Simulation summary

Crystal & Symmetry & Method & Result \\
\hline
rubidium potassium neptunium oxide Rb$_4$KNp$_3$O$_{12}$ & #139 & r2SCAN+U & n(Rb 4p) per atom summed over filled states 5.9; Rb 4p-band center vs. VBM (occupied states) -9.01 eV; n(K 3p) per atom summed over filled states 5.9; K 3p-band center vs. VBM (occupied states) -11.32 eV; n(Np 6d) per atom summed over filled states 1.7; Np 6d-band center vs. VBM (occupied states) -3.11 eV \\
Nb$_{10}$Si$_6$C & #162 & r2SCAN & n(Nb 4d) per atom summed over filled states 4.3; occupied Nb 4d band center relative to the Fermi level -2.89 eV; n(Si 3p) per atom summed over filled states 2.8; occupied Si 3p band center relative to the Fermi level -3.77 eV; n(C 2p) per atom summed over filled states 3.2; occupied C 2p band center relative to the Fermi level -4.36 eV \\
Sc$_4$AgAl$_3$ intermetallic & #47 & r2SCAN & n(Sc 3d) per atom summed over filled states 1.9; occupied Sc 3d band center relative to the Fermi level -1.82 eV; n(Ag 4d) per atom summed over filled states 9.7; occupied Ag 4d band center relative to the Fermi level -5.37 eV; n(Al 3p) per atom summed over filled states 2.5; occupied Al 3p band center relative to the Fermi level -2.58 eV \\
lanthanum zinc antimonide La$_6$Zn$_5$Sb & #65 & r2SCAN & n(Sb 5s) per atom summed over filled states 1.5; occupied Sb 5s band center relative to the Fermi level -9.34 eV; n(Sb 5p) per atom summed over filled states 3.6; occupied Sb 5p band center relative to the Fermi level -2.53 eV \\
C$_7$H$_8$BrNO & #2 & r2SCAN+rVV10 & n(C 2p) per atom summed over filled states 2.7; C 2p-band center vs. VBM (occupied states) -4.91 eV; n(H 1s) per atom summed over filled states 0.6; H 1s-band center vs. VBM (occupied states) -5.18 eV; n(O 2p) per atom summed over filled states 4.6; O 2p-band center vs. VBM (occupied states) -4.52 eV \\
Ba3Zn2Ga9 & Immm & r2SCAN & n(Ga 4p) per atom summed over filled states 2.4; occupied Ga 4p band center relative to the Fermi level -2.84 eV \\
YPtSn$_3$ intermetallic & #107 & r2SCAN & n(Y 4d) per atom summed over filled states 2.0; occupied Y 4d band center relative to the Fermi level -2.67 eV; n(Pt 5d) per atom summed over filled states 9.0; occupied Pt 5d band center relative to the Fermi level -4.31 eV; n(Sn 5s) per atom summed over filled states 1.5; occupied Sn 5s band center relative to the Fermi level -7.79 eV \\
ZrZnIn & P63/mmc & r2SCAN & n(Zr 4d) per atom summed over filled states 3.3; occupied Zr 4d band center relative to the Fermi level -1.88 eV; n(Zn 3d) per atom summed over filled states 9.9; occupied Zn 3d band center relative to the Fermi level -7.67 eV; n(In 5s) per atom summed over filled states 1.2; occupied In 5s band center relative to the Fermi level -6.54 eV \\